Relaxed structures from a DFT study of the step Si-H* + Hf(NEt2)4 → Si-Hf(NEt2)3* + HNEt2 on Si(100)-(2×1), with one H on each dimer atom

They can include metastable forms, forms that only their symmetry keeps from distorting, and reference structures, such as a clean host or a free molecule. Many lattices were held, and may come from another functional. Learned potentials proposed many of the starting structures, and made any amorphous part.

A slab (12 C, 53 H, 1 Hf, 3 N and 56 Si atoms), relaxed in r2SCAN+rVV10 with the first 32 atoms held:
125
Lattice="10.8715 0 0 0 10.8715 0 0 0 26" pbc="T T F"
H 0.806 0.806 4.755
H 6.239 0.804 4.75
H 1.912 1.912 4.755
H 7.35 1.914 4.75
H 3.524 3.524 4.755
H 8.957 3.522 4.75
H 4.63 4.63 4.755
H 10.068 4.632 4.75
H 0.804 6.239 4.75
H 6.242 6.242 4.755
H 7.348 7.348 4.755
H 1.914 7.35 4.75
H 3.522 8.957 4.75
H 8.959 8.959 4.755
H 4.632 10.068 4.75
H 10.066 10.066 4.755
Si 0 0 5.678
Si 5.436 0 5.678
Si 2.718 2.718 5.678
Si 8.154 2.718 5.678
Si 0 5.436 5.678
Si 5.436 5.436 5.678
Si 2.718 8.154 5.678
Si 8.154 8.154 5.678
Si 4.077 1.359 7.037
Si 9.513 1.359 7.037
Si 1.359 4.077 7.037
Si 6.795 4.077 7.037
Si 4.077 6.795 7.037
Si 9.513 6.795 7.037
Si 1.359 9.513 7.037
Si 6.795 9.513 7.037
Si 8.129 0.025 8.39
Si 5.462 2.688 8.388
Si 10.847 2.74 8.392
Si 8.175 5.416 8.398
Si 2.696 5.461 8.388
Si 0.018 8.134 8.389
Si 5.412 8.176 8.395
Si 2.746 10.848 8.397
Si 1.353 1.354 9.665
Si 4.081 4.074 9.651
Si 6.796 6.804 9.677
Si 9.506 9.514 9.664
Si 6.792 1.353 9.835
Si 9.508 4.072 9.835
Si 1.361 6.802 9.82
Si 4.087 9.515 9.843
Si 2.714 2.726 10.961
Si 5.442 5.419 10.972
Si 8.135 8.187 10.996
Si 10.865 10.865 10.98
Si 8.157 2.697 11.237
Si -0.001 5.449 11.212
Si 2.713 8.159 11.228
Si 5.455 10.862 11.257
Si 3.993 1.439 12.447
Si 1.431 4.016 12.448
Si 4.151 6.708 12.442
Si 9.444 6.896 12.44
Si 9.562 1.235 12.477
Si 6.725 4.135 12.477
Si 1.27 9.584 12.478
Si 6.913 9.474 12.553
Si 0.483 2.222 13.627
Si 7.669 5.948 13.645
Si 5.95 7.614 13.649
Si 2.188 0.536 13.651
Si 4.908 3.223 13.672
Si 3.217 4.935 13.676
Si 10.331 8.683 13.692
Si 8.649 10.429 13.892
H 0.116 2.57 15.031
H 10.759 8.187 15.037
H 2.543 0.222 15.064
H 5.244 2.816 15.07
H 2.845 5.315 15.074
H 8.061 5.645 15.054
H 5.55 7.819 15.069
H 5.171 0.279 15.479
H 7.611 2.216 15.634
H 8.751 3.526 15.56
H 4.352 9.584 15.627
H 6.819 9.395 16.01
C 4.909 10.347 16.175
C 8.194 2.91 16.283
H 6.514 4.268 16.386
H 0.985 9.681 16.368
H 0.331 0.438 16.461
Hf 8.621 0.213 16.642
C 6.158 9.768 16.82
H 0.689 3.49 16.906
H 4.24 10.766 16.931
H 10.24 4.662 16.967
C 0.468 10.381 17.045
N 9.1 2.111 17.104
C 7.211 3.771 17.064
H 8.403 7.656 17.132
H 5.908 8.876 17.419
N 10.024 9.851 17.4
C 10.789 3.917 17.551
H 7.73 4.551 17.627
H 10.837 7.945 17.604
N 6.902 10.727 17.618
H 6.633 3.161 17.765
H 2.237 0.401 17.916
C 9.864 2.836 18.101
C 8.759 7.869 18.146
C 10.093 8.587 18.107
C 1.371 10.688 18.237
H 0.41 4.44 18.375
H 5.43 0.977 18.641
H 10.452 2.103 18.661
H 8.853 6.918 18.678
H 8.003 8.474 18.654
H 1.74 9.771 18.701
C 6.242 0.26 18.842
H 9.185 3.299 18.835
H 0.833 0.388 18.998
H 10.461 8.733 19.135
H 5.759 10.247 19.29
H 7.678 1.765 19.434
C 7.215 0.863 19.839
H 8.014 0.153 20.074
H 6.702 1.128 20.766

A slab (12 C, 53 H, 1 Hf, 3 N and 56 Si atoms), relaxed in rev-vdW-DF2 with the first 32 atoms held:
125
Lattice="10.8715 0 0 0 10.8715 0 0 0 26" pbc="T T F"
H 0.806 0.806 4.755
H 6.239 0.804 4.75
H 1.912 1.912 4.755
H 7.35 1.914 4.75
H 3.524 3.524 4.755
H 8.957 3.522 4.75
H 4.63 4.63 4.755
H 10.068 4.632 4.75
H 0.804 6.239 4.75
H 6.242 6.242 4.755
H 7.348 7.348 4.755
H 1.914 7.35 4.75
H 3.522 8.957 4.75
H 8.959 8.959 4.755
H 4.632 10.068 4.75
H 10.066 10.066 4.755
Si 0 0 5.678
Si 5.436 0 5.678
Si 2.718 2.718 5.678
Si 8.154 2.718 5.678
Si 0 5.436 5.678
Si 5.436 5.436 5.678
Si 2.718 8.154 5.678
Si 8.154 8.154 5.678
Si 4.077 1.359 7.037
Si 9.513 1.359 7.037
Si 1.359 4.077 7.037
Si 6.795 4.077 7.037
Si 4.077 6.795 7.037
Si 9.513 6.795 7.037
Si 1.359 9.513 7.037
Si 6.795 9.513 7.037
Si 8.129 0.026 8.401
Si 5.462 2.687 8.4
Si 10.847 2.741 8.404
Si 8.174 5.418 8.412
Si 2.697 5.461 8.399
Si 0.017 8.134 8.4
Si 5.413 8.175 8.407
Si 2.746 10.848 8.41
Si 1.351 1.354 9.689
Si 4.082 4.074 9.672
Si 6.797 6.807 9.705
Si 9.505 9.514 9.684
Si 1.361 6.802 9.838
Si 6.792 1.353 9.855
Si 9.508 4.072 9.855
Si 4.089 9.515 9.863
Si 2.714 2.728 10.994
Si 5.442 5.418 11.007
Si 8.136 8.193 11.036
Si 10.862 10.864 11.012
Si 0 5.45 11.239
Si 8.157 2.697 11.266
Si 2.713 8.158 11.255
Si 5.459 10.861 11.288
Si 9.554 1.229 12.521
Si 3.998 1.438 12.484
Si 1.429 4.02 12.488
Si 6.728 4.134 12.519
Si 4.148 6.71 12.483
Si 9.451 6.898 12.483
Si 1.27 9.58 12.515
Si 6.918 9.484 12.606
Si 2.191 0.533 13.693
Si 0.478 2.222 13.672
Si 4.91 3.221 13.726
Si 3.213 4.939 13.732
Si 7.674 5.949 13.694
Si 5.947 7.619 13.699
Si 10.337 8.683 13.749
Si 8.648 10.438 13.974
H 2.549 0.209 15.115
H 0.109 2.57 15.087
H 5.253 2.805 15.133
H 2.833 5.326 15.14
H 8.07 5.646 15.115
H 5.537 7.821 15.13
H 10.786 8.174 15.097
H 5.176 0.267 15.549
H 7.598 2.241 15.735
H 8.733 3.574 15.665
H 4.336 9.571 15.741
H 6.819 9.372 16.122
C 4.906 10.349 16.273
C 8.182 2.942 16.392
H 0.356 0.454 16.539
H 6.488 4.299 16.504
H 1.027 9.688 16.458
Hf 8.636 0.234 16.735
H 0.714 3.513 16.937
C 6.154 9.77 16.93
H 10.265 4.706 17.019
H 4.237 10.797 17.024
C 0.494 10.392 17.132
N 9.107 2.143 17.202
C 7.188 3.792 17.185
H 8.435 7.627 17.157
N 10.045 9.85 17.471
C 10.823 3.952 17.6
H 5.892 8.886 17.553
H 0.004 7.94 17.658
N 6.908 10.741 17.714
H 7.703 4.573 17.767
H 6.602 3.167 17.879
H 2.265 0.421 18.019
C 9.899 2.877 18.18
C 8.784 7.834 18.184
C 10.114 8.573 18.166
C 1.384 10.711 18.337
H 0.469 4.479 18.419
H 5.454 1.072 18.694
H 10.499 2.142 18.742
H 8.892 6.869 18.707
H 8.01 8.423 18.702
H 1.746 9.791 18.824
C 6.237 0.318 18.924
H 9.231 3.355 18.928
H 0.834 0.429 19.089
H 10.475 8.708 19.207
H 5.699 10.323 19.369
H 7.726 1.774 19.556
C 7.206 0.889 19.951
H 7.968 0.14 20.224
H 6.667 1.187 20.865

A slab (12 C, 53 H, 1 Hf, 3 N and 56 Si atoms), relaxed in PBEsol with the first 32 atoms held:
125
Lattice="10.8715 0 0 0 10.8715 0 0 0 26" pbc="T T F"
H 0.806 0.806 4.755
H 6.239 0.804 4.75
H 1.912 1.912 4.755
H 7.35 1.914 4.75
H 3.524 3.524 4.755
H 8.957 3.522 4.75
H 4.63 4.63 4.755
H 10.068 4.632 4.75
H 0.804 6.239 4.75
H 6.242 6.242 4.755
H 7.348 7.348 4.755
H 1.914 7.35 4.75
H 3.522 8.957 4.75
H 8.959 8.959 4.755
H 4.632 10.068 4.75
H 10.066 10.066 4.755
Si 0 0 5.678
Si 5.436 0 5.678
Si 2.718 2.718 5.678
Si 8.154 2.718 5.678
Si 0 5.436 5.678
Si 5.436 5.436 5.678
Si 2.718 8.154 5.678
Si 8.154 8.154 5.678
Si 4.077 1.359 7.037
Si 9.513 1.359 7.037
Si 1.359 4.077 7.037
Si 6.795 4.077 7.037
Si 4.077 6.795 7.037
Si 9.513 6.795 7.037
Si 1.359 9.513 7.037
Si 6.795 9.513 7.037
Si 8.128 0.025 8.39
Si 5.464 2.686 8.388
Si 10.846 2.742 8.392
Si 8.177 5.415 8.399
Si 2.694 5.462 8.387
Si 0.019 8.132 8.389
Si 5.41 8.178 8.394
Si 2.747 10.847 8.398
Si 4.078 4.072 9.649
Si 1.352 1.354 9.666
Si 6.797 6.808 9.675
Si 9.506 9.513 9.662
Si 6.793 1.352 9.835
Si 9.51 4.072 9.837
Si 1.36 6.801 9.821
Si 4.088 9.515 9.844
Si 2.715 2.723 10.965
Si 5.439 5.424 10.965
Si 8.138 8.187 11.001
Si 10.859 10.867 10.982
Si 8.161 2.694 11.235
Si -0.001 5.449 11.216
Si 2.71 8.16 11.225
Si 5.461 10.858 11.258
Si 3.998 1.433 12.447
Si 1.432 4.014 12.449
Si 4.151 6.714 12.438
Si 9.445 6.896 12.448
Si 9.556 1.23 12.487
Si 6.724 4.138 12.457
Si 1.264 9.581 12.471
Si 6.928 9.483 12.556
Si 2.187 0.529 13.644
Si 0.487 2.214 13.628
Si 7.658 5.945 13.637
Si 5.954 7.623 13.639
Si 4.913 3.229 13.657
Si 3.226 4.933 13.666
Si 10.322 8.697 13.69
Si 8.646 10.437 13.924
H 10.766 8.202 15.047
H 2.541 0.193 15.069
H 0.124 2.557 15.054
H 5.27 2.838 15.072
H 2.858 5.309 15.08
H 8.033 5.608 15.06
H 5.555 7.853 15.073
H 5.068 0.375 15.702
H 7.622 2.195 15.716
H 8.744 3.537 15.692
H 4.382 9.596 15.653
H 6.833 9.497 15.99
C 4.883 10.336 16.298
H 0.297 0.342 16.442
C 8.194 2.883 16.404
H 0.921 9.558 16.404
H 6.498 4.227 16.528
Hf 8.608 0.192 16.695
H 0.621 3.516 16.925
C 6.178 9.782 16.864
C 0.427 10.299 17.072
H 4.181 10.597 17.108
N 9.111 2.074 17.197
C 7.193 3.702 17.204
H 10.168 4.684 17.157
H 8.268 7.649 17.412
H 5.99 8.825 17.402
N 9.982 9.811 17.468
C 10.762 3.899 17.657
H 10.741 7.888 17.734
N 6.908 10.71 17.701
H 7.701 4.469 17.814
H 2.254 0.288 17.863
H 6.602 3.057 17.876
C 9.88 2.782 18.198
C 10.039 8.589 18.24
C 1.355 10.637 18.232
C 8.689 7.922 18.396
H 0.445 4.378 18.482
H 10.503 2.038 18.726
H 5.392 0.855 18.772
H 1.688 9.728 18.76
C 6.259 0.179 18.944
H 7.97 8.592 18.899
H 0.853 0.42 18.965
H 9.203 3.207 18.973
H 8.781 7 18.995
H 10.476 8.778 19.245
H 5.826 10.122 19.384
H 7.634 1.751 19.537
C 7.21 0.815 19.938
H 8.052 0.137 20.163
H 6.69 1.049 20.882
